First-principles data

Ge3SiC2 in Imm2 by GFN1-xTB (tight binding) -> density of states N(E) averaged over approximately E_F ± 0.2 eV 0.330 states/eV per atom